Calculated properties

Au2WS4 (C2/m) was studied in PET-MAD-S 1.6 (machine-learned potential) (remark: doubtful: it includes the strain energy of another functional's geometry), where its energy relative to the ordered P-42m structure equals 97.73 meV per atom.